First-principles data

We ran SevenNet-0 (machine-learned potential) on TaNbAsP (space group #44) (ε_biax = +0.5% in the (100) plane) and found that its volume is 17 Å³ per atom.
When tantalum nitride (space group #194) is calculated with DFT (LDA), the DOS within ~0.2 eV of EF is 0.259 states/eV per atom and the Fermi-surface average of vF is 4.774 10⁵ m/s.